Q: What does r2SCAN meta-GGA give for tetragonal NbMn2Ga5 [I4/mmm]?
A: The colour CIELAB (L*) is 78, the colour CIELAB (a*) is 1, the colour CIELAB (b*) is 1 and the colour CIELAB (C*) is 1.

Task: estimate the r2SCAN meta-GGA result for cubic AgPtO3 [Fd-3m].
Answer: colour CIELAB (L*) 51, colour CIELAB (a*) -1, colour CIELAB (b*) -16 and colour CIELAB (C*) 16

Task: estimate the r2SCAN meta-GGA result for orthorhombic ScZnGaAl [Pmmm].
Answer: colour CIELAB (L*) 82, colour CIELAB (a*) -1, colour CIELAB (b*) -3 and colour CIELAB (C*) 3

Q: What does r2SCAN meta-GGA give for tetragonal SrMg4Au5 [P4/mmm]?
A: The colour CIELAB (L*) is 90, the colour CIELAB (a*) is -3, the colour CIELAB (b*) is -2 and the colour CIELAB (C*) is 4.

Q: What does r2SCAN meta-GGA give for orthorhombic Hf2Pd3 [Cmcm]?
A: The colour CIELAB (L*) is 67, the colour CIELAB (a*) is 0.00, the colour CIELAB (b*) is 4 and the colour CIELAB (C*) is 4.

Task: estimate the r2SCAN meta-GGA result for cubic TaNiIrZn [F-43m].
Answer: colour CIELAB (L*) 75, colour CIELAB (a*) 4, colour CIELAB (b*) -1 and colour CIELAB (C*) 4

Task: estimate the r2SCAN meta-GGA result for rhombohedral Mg2Pd4AuSb [R-3m].
Answer: colour CIELAB (L*) 73, colour CIELAB (a*) 5, colour CIELAB (b*) 1 and colour CIELAB (C*) 5

Q: What does r2SCAN meta-GGA give for tetragonal SrMgZn3 [P42/mmc]?
A: The colour CIELAB (L*) is 88, the colour CIELAB (a*) is -1, the colour CIELAB (b*) is 3 and the colour CIELAB (C*) is 3.

Q: What does r2SCAN meta-GGA give for Zr2Co2Au [P4/mbm]?
A: The colour CIELAB (L*) is 79, the colour CIELAB (a*) is -1, the colour CIELAB (b*) is 1 and the colour CIELAB (C*) is 2.

Task: estimate the r2SCAN meta-GGA result for NbV2Mo2 [R-3m].
Answer: colour CIELAB (L*) 82, colour CIELAB (a*) 0.00, colour CIELAB (b*) 4 and colour CIELAB (C*) 4

Task: estimate the r2SCAN meta-GGA result for ThCr2Si2-type NdIr2Si2.
Answer: colour CIELAB (L*) 72, colour CIELAB (a*) 5, colour CIELAB (b*) 1 and colour CIELAB (C*) 5

Q: What does r2SCAN meta-GGA give for rhombohedral Sr2Mg12Ag5 [R-3m]?
A: The colour CIELAB (L*) is 88, the colour CIELAB (a*) is 0.00, the colour CIELAB (b*) is 1 and the colour CIELAB (C*) is 1.

Q: What does r2SCAN meta-GGA give for orthorhombic Nb2CoSi2 [Immm]?
A: The colour CIELAB (L*) is 77, the colour CIELAB (a*) is 0.00, the colour CIELAB (b*) is 4 and the colour CIELAB (C*) is 4.

Task: estimate the r2SCAN meta-GGA result for orthorhombic CaLa2N2 [Immm].
Answer: colour CIELAB (L*) 48, colour CIELAB (a*) 11, colour CIELAB (b*) -11 and colour CIELAB (C*) 16

Task: estimate the r²SCAN+rVV10 result for CaEuTe2 [R-3m].
Answer: colour CIELAB (L*) 54, colour CIELAB (a*) 1, colour CIELAB (b*) -8 and colour CIELAB (C*) 8

Task: estimate the r2SCAN meta-GGA result for Ti2RhPd2 [Cmcm].
Answer: colour CIELAB (L*) 75, colour CIELAB (a*) -1, colour CIELAB (b*) -4 and colour CIELAB (C*) 4

Task: estimate the r2SCAN meta-GGA result for orthorhombic Ag3Au3Zn2 [Cmcm].
Answer: colour CIELAB (L*) 93, colour CIELAB (a*) -1, colour CIELAB (b*) 4 and colour CIELAB (C*) 4

Q: What does r2SCAN meta-GGA give for monoclinic Au8ZnSn2 [C2/m]?
A: The colour CIELAB (L*) is 89, the colour CIELAB (a*) is 0.00, the colour CIELAB (b*) is 7 and the colour CIELAB (C*) is 7.

Task: estimate the r2SCAN meta-GGA result for orthorhombic YSc4Mg2 [Cmmm].
Answer: colour CIELAB (L*) 77, colour CIELAB (a*) 3, colour CIELAB (b*) 6 and colour CIELAB (C*) 6

Q: What does r2SCAN meta-GGA give for monoclinic CaCuAu [C2/m]?
A: The colour CIELAB (L*) is 83, the colour CIELAB (a*) is -5, the colour CIELAB (b*) is 7 and the colour CIELAB (C*) is 9.

Q: What does r2SCAN meta-GGA give for orthorhombic LuAl [Pbcm]?
A: The colour CIELAB (L*) is 80, the colour CIELAB (a*) is 2, the colour CIELAB (b*) is 4 and the colour CIELAB (C*) is 4.

Task: estimate the r2SCAN meta-GGA result for orthorhombic V4BC2 [Cmcm].
Answer: colour CIELAB (L*) 78, colour CIELAB (a*) 0.00, colour CIELAB (b*) 6 and colour CIELAB (C*) 6

Q: What does r2SCAN meta-GGA give for orthorhombic IrSi2 [Cmce]?
A: The colour CIELAB (L*) is 69, the colour CIELAB (a*) is 4, the colour CIELAB (b*) is 10 and the colour CIELAB (C*) is 11.

Task: estimate the r2SCAN meta-GGA result for cubic TiCo2Cu [Fm-3m].
Answer: colour CIELAB (L*) 77, colour CIELAB (a*) -1, colour CIELAB (b*) -2 and colour CIELAB (C*) 2